First-principles data

When NbOI2-type TaOFCl monolayer, Cl/F bridge-ordered, metals dimerized across Cl (with the ferroelectric distortion removed, ferroelectric-phase lattice kept) is calculated with LDA (remark: not checked against measurements; it has no polar well), the energy difference ΔE (this structure minus the polar one) is 0.0 meV per 8-atom cell.